Simulation summary

We ran RPBE-D3//r²SCAN+rVV10 on NH2 adsorbed on α-cristobalite SiO2(101) with 4.9 Si-H per nm² (associative (non-dissociative) adsorption at 0.61 nm⁻²) (remark: not checked against measurements; at best metastable, as a reacted form is lower in r2SCAN+rVV10) and found that its adsorption energy (negative if bound) is -0.15 eV.
We ran PBEsol on the band of the bend of OH bonded to two Hf (the 3rd highest in wavenumber of 3 such; 2 modes per cell) at the reacting site after the step N-H* + HfCl4 → N-HfCl3* + HCl on aminated monoclinic HfO2(001), with 3.8 bridging NH2 and 3.8 bridging OH per nm² (1.1 nm² cell) (remark: such values missed their lab check in r2SCAN+rVV10; the product may have lower forms) and found that its harmonic wavenumber (intensity-weighted mean) is 916 cm-1.
We ran HSE06 on the Zn-Si pair (Zn_Ga–Si_Ga) in monoclinic Ga2O3 (charge +1, spin 1/2, on the Ga site with 4 O at a mean 1.84 Å and the Ga site with 4 O at a mean 1.84 Å, about C1 symmetry, nucleus: Ga with 4 O at 1.82 to 1.87 Å, 3.25 Å from the atom with the most spin) (remark: the isotropic part lacks core polarization) and found that its isotropic ⁶⁹Ga hyperfine coupling a is -25.4 MHz and its axial ⁶⁹Ga hyperfine coupling b (A∥ = a + 2b) is 0.54 MHz.
When Si on Se's site in α-GeSe (space group Pnma) is calculated with HSE06 (remark: a charge may not be stable; a further charge may be stable), the highest stable charge is 2 e.
We ran r²SCAN on HSE06 geometries on substitutional Rh on the Ga site (Rh_Ga) in GaN (-1 charge state, S = 3/2, near-C3v symmetry) and found that its net spin on all the Ga atoms is 0.13 electrons, its net spin on all the N atoms is 0.85 electrons and its net spin on all the Rh atoms is 2.02 electrons.
When the H-Ca pair (H_i–Ca_Al) in sapphire (Al2O3) (charge +2, spin 1, about C1 symmetry, nucleus: Al with 6 O at 1.80 to 2.19 Å, 2.19 Å from the atom with the most spin) is calculated with DD-PBE0 on HSE06 geometries, the quadrupole coupling eQVzz/h of ²⁷Al is -6.67 MHz and the net spin on the atom (in its Voronoi cell) is -0.008 electrons.
When the reaction Ru(chd)(CO)3* → Ru(chd)(CO)2* + CO* on Ru(0001) precovered with 7.5 CO per nm² (1.59 nm² cell, chd: 1,3-cyclohexadiene) is calculated with optB88-vdW//rev-vdW-DF2 (remark: the same calculation in rev-vdW-DF2 missed its lab check on clean surfaces' barriers), the activation barrier from the adsorbed reactant is 0.18 eV, the energy of the transition state relative to the gas-phase reactant is -2.86 eV and the energy of the transition state less that on the clean surface, both relative to the gas is 0.48 eV.
We ran DD-PBE0 on HSE06 geometries on Si on Al's site next to interstitial N in wurtzite AlN (space group P63mc) (charge +1, spin 1/2, about Cs symmetry, nucleus: Al with 5 N at 1.90 to 2.17 Å, 2.17 Å from the atom with the most spin) (remark: the isotropic part lacks core polarization) and found that its isotropic ²⁷Al hyperfine coupling a is -6.28 MHz and its axial ²⁷Al hyperfine coupling b (A∥ = a + 2b) is 0.51 MHz.
We ran r2SCAN on interstitial-type H defect near the boundary of non-crystalline La2O3 on non-crystalline SiO2 (5.3 Å from interface 2 in a-La2O3, bonded to 1 O for q = +1 and to 3 La for q = -1) (remark: one site in one model; a metastable level in HSE06; the H stays a proton, with its electrons on the stack's own atoms; not converged with the cell's size; the same calculation in HSE06 missed its lab check) and found that its transition level above valence band of amorphous La2O3 (+1/0) is 3.47 eV and its transition level above valence band of amorphous La2O3 (0/-1) is 1.56 eV.
We ran rev-vdW-DF2//r²SCAN+rVV10 on the reaction Sn(tfac)2* + 2 F* → Sn vacancy + SnF2(tfac)2(g) (tfac = trifluoroacetylacetonate) at a top Sn atom (originally bonded to 6 F) on SnF4(001) (1.65 nm² cell) (remark: not checked against measurements) and found that its desorption energy of the etch product is 2.98 eV.
When CH3CH2O on Ir(111) with 1.9 hfac nm⁻² preadsorbed (1.61 nm² cell, hfac: hexafluoroacetylacetonate) is calculated with rev-vdW-DF2 (remark: this method missed its lab check on clean surfaces), the formation energy (against CH4(g), H2O(g) and H2(g)) is 1.56 eV.
We ran harmonic transition-state theory on r²SCAN+rVV10//rev-vdW-DF2 on the reaction Hf(N(CH3)2)(NH2)(Cp)* → Hf(NH2)(Cp)* + N(CH3)2* on Hf/N-terminated HfN(100) (remark: the same calculation in rev-vdW-DF2 missed its lab check on barriers) and found that its log10 of the forward rate constant in s⁻¹ (200 °C) is 2.0, its log10 of the forward rate constant in s⁻¹ (300 °C) is 3.9, its log10 of the forward rate constant in s⁻¹ (400 °C) is 5.3 and its log10 of the backward rate constant in s⁻¹ (300 °C, per site at unit coverages) is 5.1.
We ran r2SCAN on an O atom (bonded to 2 In and 1 Ga; 2.75 Å from the defect) at an O vacancy holding two H (charge 0; as two H on metals; the missing O was bonded to 2 In and 2 Zn; nearest metals Zn at 1.8 Å, In at 2.2 Å, In at 2.4 Å, Zn at 2.6 Å and Ga at 3.3 Å) in non-crystalline In–Ga–Zn oxide with [In]:[Ga]:[Zn] = 1:1:2 (remark: such values missed their lab check; a learned potential made the glass) and found that its quadrupole coupling C_Q of ¹⁷O is 4.28 MHz and its field-gradient asymmetry η is 0.42.
When the reaction O-H* + SiCl4 → O-SiCl3* + HCl (first ligand exchange) on hydroxylated bixbyite In2O3(111), with 3.4 bridging OH per nm² (1.78 nm² cell) is calculated with r²SCAN+rVV10 (remark: the saddle covers only a later part of the step), the change in the cell's outward dipole (at the transition state, from the surface before the step) is -0.51 e Å.
We ran PBEsol on r²SCAN geometries on substitutional Ge on the Ta site (Ge_Ta) in TaN (space group P-62m, #189) (most favorable crystallographically distinct site) (remark: not checked against measurements; may not be converged with the cell's size) and found that its solution energy (against bulk Ge and bulk Ta) is 3.36 eV.
When an O atom (bonded to 2 In and 1 Ga at 1.82 to 2.18 Å) in amorphous indium-gallium oxide (1:2 In:Ga) (undefected host, quenched structure no. 8) is calculated with HSE06 on r²SCAN geometries (remark: such values missed their lab check; a learned potential made the glass), the quadrupole coupling C_Q of ¹⁷O is 5.38 MHz.
When the polar Pca2₁ phase of ZrO2 with 12.5 cat.% Sc and 6.25 cat.% Mo (fully relaxed at zero stress, one Zr26Sc4Mo2O64 special quasirandom structure, uniform switching path that exchanges the polar and spacer layers) is calculated with LDA (remark: not checked against measurements), the energy of the reversed state relative to the start, with the dopants left in place is 0.1 meV per formula unit and the spontaneous polarization (half the charge switched along c) is 54.0 μC/cm².
When the etch step *TaCl + *Cl → TaCl2(g) (the Ta is an adatom, and takes Cl from the terrace) on Ta(110) bearing 0.8 terrace Cl per nm² (in-plane supercell area: 1.23 nm2) is calculated with r²SCAN+rVV10 (remark: not checked against measurements; a higher saddle may lie on the way), the activation barrier is 0.32 eV.
When a bilayer of GaSe-type Ga2SeTe (Se-Ga-Ga-Te from the bottom) on GaSe-type Ga2SeTe (Te-Ga-Ga-Se from the bottom) in AbbA BaaB stacking (sites lettered from the bottom, anions in capitals) is calculated with optB86b-vdW (remark: not checked against measurements; sensitive to the choice of valence shells), the interlayer spacing between the facing atomic planes is 3.197 Å.
When gaseous InOF (name: fluorooxoindium) is calculated with binary-encounter-Bethe (BEB) theory on G0W0 levels//ωB97X-D3(BJ) (remark: not checked against measurements), the electron energy at the peak of the ionization cross section is 98 eV.
When substitutional Br on the Te site (Br_Te) in CdTe (charge +1, atom: Te with 4 Cd at 2.80 to 2.86 Å, 4.6 Å from the defect) is calculated with r2SCAN, the Bader charge of Te (ground state) is -0.59 e and the change in the Bader charge of Te (from the perfect crystal) is 0.01 e.
We ran r2SCAN on an In atom (bonded to 6 O; 3.74 Å from the defect) at an O vacancy (charge +2; the missing O was bonded to 2 In and 2 Zn; nearest metals Zn at 2.2 Å, In at 2.5 Å, Zn at 2.6 Å, In at 2.7 Å and Zn at 3.6 Å) in non-crystalline In–Ga–Zn oxide with [In]:[Ga]:[Zn] = 3:1:1 (remark: not checked against measurements; a learned potential made the glass; without the cell's charged background, about 0.2 eV higher per unit of positive charge; with the core hole its sign may differ) and found that its initial-state In 1s binding-energy shift (relative to its element's mean in the defect-free film) is -0.34 eV and its initial-state In 1s binding-energy shift (relative to the same atom without the defect) is 0.12 eV.
When an ordered monolayer of the amine C6H7N (R-NH2 → RNH2*, R = phenyl) on bare (110) surface of NiAl (areal density 4.33 nm⁻², 2-molecule supercell) is calculated with rev-vdW-DF2, the mean number of bonds to the surface is 1 per molecule and the mean bond length from the molecule's N to the surface's Al is 2.23 Å.
When an orthorhombic (Pca2_1) HfO2(001) ferroelectric capacitor with Mo(110) electrodes at zero bias (8 cation planes thick, bcc Mo strained to fit the film, abrupt single-domain model, polarization counted from cubic fluorite, with 1 O added for each outermost cation at its top interface, polarized away from the top interface) is calculated with RPBE on r²SCAN+rVV10 geometries (remark: not checked against measurements; an energy is sensitive to the k-mesh; includes any change in the interface's reconstruction), the energy change from the stoichiometric interface (relative to O2 at 0 K, uncorrected) is -3.20 eV per O added.
When substitutional Ru on the Zn site (Ru_Zn) in ZnMgSe2 (space group P-4m2, #115) (alloy with ordered site occupancies) is calculated with r²SCAN+rVV10, the Bader charge of the Ru atom (defect charge +2) is 0.59 e, the Bader charge of the Ru atom (defect charge +1) is 0.58 e, the Bader charge of the Ru atom (defect charge 0) is 0.65 e and the Bader charge of the Ru atom (defect charge -1) is 0.35 e.
When substitutional W on the Sr site (W_Sr) in Aurivillius-phase Ta2Bi2SrO9 (space group Cmc21, #36) is calculated with DD-RSH-CAM, the distance from the W atom to its nearest neighbour, O (charge +1) is 2.05 Å, the displacement of the W atom from the lattice site (charge +1) is 1.11 Å, the distance from the W atom to its nearest neighbour, O (charge 0) is 2.07 Å and the displacement of the W atom from the lattice site (charge 0) is 1.19 Å.
We ran PBEsol on the band of the O-H stretch of weakly hydrogen-bonded OH bonded to Ga (one mode per cell) at the reacting site before the step O-H* + O-SiH2(NHtBu)* → (O)2SiH2* + tBuNH2 (earlier: SiH2(NHtBu)2 binds at O-H and loses NHtBu as tBuNH2) on a-InGaZnO4 with 6.9 surface OH sites per nm² (slab model with a cell area of 1.2 nm²) (remark: not checked against measurements; one small patch, and a learned potential made the glass) and found that its infrared intensity (per cell, field normal to the surface) is 25 km/mol.
When a surface N atom (bonded to 4 Si; 1.9 Å below the adsorbate-free surface's top heavy atom; one of 3 alike) beside intact adsorbed EtOH on bare (10-10) face of beta-Si3N4 (at a coverage of 0.76/nm²) is calculated with r²SCAN on r²SCAN+rVV10 geometries (remark: a bond of the surface opens), the Bader charge of N (ground state) is -2.30 e, the Bader charge of N (with the core hole, counting its charge) is -1.75 e and the range of the initial-state N 1s shifts over the like atoms (highest less lowest) is 0.10 eV.
We ran PBE0-D3(BJ)/SMD//B3LYP-D4 on Si–Si bond oxidation in Si(OH)3-SiH(SiH3)2 (Si cluster model) by aqueous HO2⁻ (1 M etchant, +3 explicit H2O, multi-step oxidation) (remark: this method missed its lab check) and found that its Gibbs energy barrier at 25 °C (largest rise from the reactants or any minimum reached first) is 43.5 kJ/mol and its log10 of the Eyring rate per bond in s⁻¹ (25 °C, 1 mol/L of etchant) is 5.2.
We ran r²SCAN+rVV10 with HSE06 band edges on substitutional Nb on the In site (Nb_In) in AlIn3As4 (space group P-43m, #215) (alloy with ordered site occupancies) (remark: a further charge may be stable) and found that its lowest stable charge is 0.00 e.
We ran r²SCAN-D4/SMD//B3LYP-D4 on the aqueous reaction H2O2 + Hf(OH)3(NHHfF3) → HfF3(OOH) + Hf(OH)3(NH2) (undissociated molecules at 1 mol/L in pure water, no explicit solvent) (remark: checked against only a few measurements) and found that its Gibbs energy of reaction at 25 °C is -61.7 kJ/mol.
We ran PBEsol on HSE06 geometries on substitutional Cr on the Zn site (Cr_Zn) in ZnO (charge +1, spin 3/2, about Cs symmetry, nucleus: Cr with 4 O at 1.88 to 1.92 Å, part of the defect and with the most spin) (remark: transition-metal guests' couplings missed their lab check; the orbital term is left out, and may be large) and found that its isotropic ⁵³Cr hyperfine coupling a is 22.1 MHz and its axial ⁵³Cr hyperfine coupling b (A∥ = a + 2b) is 3.46 MHz.